Computed values

Compound  Symmetry  Functional  Remark  Formation energy [eV atom⁻¹]
trigonal ordered CdS0.5Se0.375Te0.125  #156  GGA-PBEsol  doubtful: it includes the strain energy of another functional's geometry  -0.55